Simulation summary

- As2 Ba1 Cu4 (R-3m, rhombohedral), +1.6% (0001) biaxial strain: GGA-PBEsol electronic density of states near the Fermi level (within about 0.2 eV) 0.238 states/eV per atom, strain energy 4.974 meV atom⁻¹, mean in-plane normal stress in the tension-positive convention 2.981 GPa